Calculated properties

compound & space group & case & functional & remark & result & experimental value \\
\hline
ordered Sc0.4In0.2Al0.2Ga0.2N & C2/m & - & DFT-PBE & doubtful: it includes the strain energy of another functional's geometry & enthalpy of formation -0.88 eV per atom & - \\
ordered In0.25Ga0.625Al0.125Se & P3m1 & - & r2SCAN+D3(BJ) & - & cell parameter a 3.815 Å; cell length c 32.73 Å & - \\
Sn & - & (100) thin film, slab thickness of about 9 Å & DFT-PBEsol & - & work function Φ 4.19 eV & - \\
W3Mo2 & C2/m & - & PET-OMat-S (machine-learned potential) & - & atomic volume 16.0 Å³ per atom & - \\
HfZr2N3 & Pmmn & (010) slab, 4.6-Å-thick slab & MACE-MPA-0 (machine-learned potential) & - & surface formation energy 1.35 J/m² & - \\
PtSn4 & Ccce & (001) surface, 9.6 Å film & DFT-PBE & - & mean density of states in a window of roughly ±0.2 eV centred on EF 0.537 states/eV per atom & - \\
SrZrO2 & R3m & (11-20) slab, 3.6-Å-thick slab & DFT (LDA) & - & surface formation energy 0.71 J/m² & - \\
W2MoSi6 & Fmmm & neutral V_W center, 27-atom supercell, referenced to the pure elements & DFT-PBEsol & doubtful: it includes the strain energy of another functional's geometry & formation enthalpy 3.63 eV & - \\
Co5Pd3N2 & I4/mmm & - & DFT-PBE & - & enthalpy of formation 0.07 eV per atom & - \\
rhombohedral NaNbO3 & R3c & Zr_Nb center, sublattice concentration 1/6 & DFT-PBE & - & theoretical largest energy gap near the Fermi level 2.837 eV; theoretical electronic gap between occupied and empty levels 0.000 eV & undoped NaNbO3 (perovskite, Pbcm): band gap 3.3 eV \\
ordered Sn0.25Si0.75O2 & C2 & neutral Si_i center, 24-atom supercell, referenced to the pure elements & revPBE & doubtful: it includes the strain energy of another functional's geometry & formation enthalpy 1.18 eV & - \\
Ca2CuO2Br2 & - & Se substituting for Br in a sheet, 1 in 8 & PET-OMat-S (machine-learned potential) & - & substitution energy 2.02 eV & - \\
TaNbCo4 & F-43m & neutral Ta-on-Co antisite, 24-atom cell & DFT-PBE & - & mean density of states in a window of roughly ±0.4 eV centred on EF 1.322 states/eV per atom & - \\
Al2Pd3 & I4/mmm & (110) slab, 4.4-Å-thick slab & DFT-PBE & - & mean nearest-neighbour (NN) spacing 2.516 Å; distance between the top and bottom atomic planes of the slab 2.161 Å; minimum atomic pair distance r_min 2.483 Å & - \\
Hf2NbCN2 & P3m1 & Mo_Hf center (next to 6 N), sublattice concentration 1/8 & DFT-PBEsol & - & mean density of states in a window of roughly ±0.4 eV centred on EF 0.303 states/eV per atom & - \\
CuPt-ordered In0.5Al0.5P & R3m & (11-20) slab, 8.1-Å-thick slab & DFT-PBEsol & doubtful: it includes the strain energy of another functional's geometry & surface formation energy 0.78 J/m² & - \\
Hf3S2Se2Te2 & C2/m & 2D sheet, thickness of 2 layers & DFT (LDA) & doubtful: the average over energy may be far from the value at the Fermi level itself, and can even change the other way & mean density of states in a window of roughly ±0.2 eV centred on EF 0.114 states/eV per atom & - \\
CsBSe3 & P21/c & (001) slab, 8.9-Å-thick slab & PBE0@PBE & - & valence band maximum below the vacuum level 5.59 eV & - \\
theta-Al2O3 & C2/m & Si substituting for Al (6-fold site), 1 in 12 & DFT-PBEsol & - & cell parameter a 11.82 Å; b-axis lattice constant 2.920 Å; cell length c 5.705 Å; ⟨dNN⟩ (dopant site, 6-fold coordination) 1.846 Å; per-atom volume change ΔV/V0 1.029 % & - \\
Bi4O4Cl3Br & Amm2 & neutral Bi interstitial, 24-atom cell & PBE+D3(BJ) & - & net magnetic moment of the simulation cell (spin only) 1 Bohr magnetons; largest on-site spin moment 0.428 Bohr magnetons & - \\
CoIrCl6 & C2 & 2D sheet, thickness of 2 layers & hybrid DFT (HSE06) & - & valence band maximum below the vacuum level 7.35 eV & - \\
Pb2SnS2Te & P3m1 & - & HSE03 & - & theoretical E_gap 0.54 eV & - \\
ordered SnS1.5Se0.5 & C2/m & 2D sheet, 1 layer thick & r2SCAN+D3(BJ) & - & E_vac − E_CBM 5.22 eV & - \\
PtPdSi2 & P21/m & Ge_Si center (site 1 of 2), 25% Ge-doped, at a (010) biaxial strain of -3% (ordered structure's axes) & DFT-PBEsol & - & mean density of states in a window of roughly ±0.4 eV centred on EF 0.240 states/eV per atom & - \\